Calculated properties

Within DFT (r2SCAN), a free-standing wire, 0.96 nm across and running along [100], of gold dialuminide (Fm-3m, #225) (24 atoms per unit cell, composition Al16Au8) is found to have a broken-bond fraction of the ideal bulk-truncated structure (bulk bonds ≤ 3.12 Å) of 27 % and an undercoordinated atom fraction (as cut, before relaxation) of 75 %.
Within DFT (r2SCAN), a free-standing wire, 1.01 nm across and running along [110], of intermetallic ScAl (Pm-3m, #221) (20 atoms per unit cell, composition Al10Sc10) is found to have a broken-bond fraction of the ideal bulk-truncated structure (bulk bonds ≤ 3.51 Å) of 30 % and an undercoordinated atom fraction (as cut, before relaxation) of 80 %.